HSE06 on r2SCAN geometries predicts that an O atom (bonded to 1 In, 2 Ga and 1 Zn; 2.49 Å from the defect) at an O vacancy holding one H (charge -1; as H on metal; the missing O was bonded to 3 Ga; nearest metals Ga at 1.9 Å, Ga at 2.4 Å, Ga at 2.5 Å, Ga at 2.7 Å and Zn at 3.4 Å) in InGaZnO4 quenched into the amorphous state at 3 K ps⁻¹ (remark: such values missed their lab check; a learned potential made the glass; it may ionize in a larger cell; metals trap two of the electrons, and in HSE06 such forms are almost never as stable as charge +1) has a ¹⁷O C_Q of 3.55 MHz.